First-principles data

compound  case  theory  remark  overall reaction energy per atom removed [eV]
non-crystalline ZrF₄  reaction Zr* + 4 F* + CH3OH(g) → Zr vacancy + ZrF3(OCH3)(g) + HF(g) at a top Zr atom (originally bonded to 6 F), 1.39 nm² surface cell  r2SCAN+rVV10  this method missed its lab check on which materials etch; one site of one small amorphous model  3.35